Calculated properties

Formula, Symmetry, System, Functional, Remark, Result
AsSc4Se3, P63/mmc, (20-23) surface, r2SCAN, -, specific surface energy 0.97 J/m2
BeSi2O5, Ccc2, temperature: 300, "Boltzmann equation in PET-MAD, on a structure that the potential relaxed and DFT didn't", -, "mean LTC at room temperature (phonon Boltzmann equation, machine-learned force field) 8.12 W m⁻¹ K⁻¹; lattice contribution to the thermal conductivity at room temperature, maximum over all directions (Boltzmann transport, machine-learnt potential) 9.42 W m⁻¹ K⁻¹; phonon thermal conductivity κ_ph in the direction where it is lowest, from the Boltzmann equation with an ML potential at room temperature 7.05 W m⁻¹ K⁻¹; lattice thermal conductivity anisotropy ratio κ_max/κ_min at room temperature (BTE, machine-learned potential) 1.34; orientation-averaged phonon thermal conductivity at room temperature excluding phonon-isotope scattering (BTE with MLIP force constants) 8.14 W m⁻¹ K⁻¹; MLIP-predicted mean relative line width of the phonon modes at room temperature from the Peierls-Boltzmann equation 1.63 %"
KV4O8, I4/m, -, r2SCAN, -, density 4.28 g/cm3; signed distance to the hull of all other phases (positive above) 12 meV atom⁻¹; cohesive energy per atom 5.87 eV atom⁻¹; density of states at the Fermi level 0.36 per eV per atom
IrOs11Si12, P3, -, r2SCAN, -, E_form -0.37 eV atom⁻¹
Cs5TlSc2(BO3)4, P1, temperature: 300, r2SCAN, -, phonon thermal conductivity along the c axis at room temperature from r2SCAN Boltzmann transport calculations 0.41 W m⁻¹ K⁻¹
Bi4W2O11Te, P2/c, "gap: HSE06, wavelength: 248, period: 100, width: 30, height: 150", "Meep, on r2SCAN with the gap of HSE06", -, polarization extinction ratio (PER) of the wire grid at 248 nm 46.0 dB; optical transmission through the wire-grid polarizer (WGP) at 248 nm 39 %
(OF2)(SF6), P21, -, r2SCAN+rVV10, -, E_form -1.37 eV atom⁻¹
selenium(II) chloride, P212121, (112) surface, r2SCAN+D4, may be polar, specific surface energy 0.12 J/m2
Os4P12Pr, Im-3, -, r2SCAN, 4f moments left out, net spin moment 0.00 μB/atom
C3N2Nb2Ti3, P63mc, -, r2SCAN, -, cell volume per atom 10.3 Å³/atom
O4PtTi, Cmmm, temperature: 300, HSE06, -, "highest principal lattice thermal conductivity at room temperature from the Peierls–Boltzmann equation with the HSE06 hybrid functional 41.96 W m⁻¹ K⁻¹; average isotopically pure lattice thermal conductivity at room temperature (BTE, HSE06) 22.82 W m⁻¹ K⁻¹; four-phonon scattering fraction for heat-carrying phonons at room temperature (BTE, HSE06) 11.9 %; Λ at κ_cum/κ_L = 0.5 (HSE06 phonon BTE, 300 K) 48.9 nm; κ_L along a at room temperature (HSE06, BTE) 12.26 W m⁻¹ K⁻¹; κ_ph,b (300 K, HSE06 BTE) 13.78 W m⁻¹ K⁻¹"
Ba4K2O24Sb2Sn7, P-1, -, r2SCAN, -, shear elastic modulus 33 GPa; Young's modulus (Y) 88 GPa